Computed values

At the LAK on r2SCAN geometries level, an O atom (of a hydroxyl; neighbours Ga at 1.89 Å (which has 4 O), Zn at 1.97 Å (4 O); H at 0.966 Å; 0.97 Å from the defect) at an O vacancy holding two H (charge +2; as one H on metal and a hydroxyl; the missing O was bonded to 2 Ga and 1 Zn; nearest metals Ga at 1.7 Å, Ga at 1.9 Å, In at 4.0 Å, Ga at 4.0 Å and Zn at 4.2 Å) in amorphous InGaZnO4 of low density (5.24 g/cm³) (remark: such values missed their lab check; a learned potential made the glass) shows an electric quadrupole coupling constant C_Q of the O-17 nucleus of 7.45 MHz and a η_Q of 0.85.